Calculated properties

Ga$_{2}$AlPAs$_{2}$ (#8) | PET-OMAD-S (machine-learned potential) | elastic Debye temperature θ$_{D}$: 349.3 K